Calculated properties

- Sn3Ge4C (P3m1): r²SCAN+rVV10 electronic density of states near the Fermi level (within about 0.2 eV) 0.119 states/eV per atom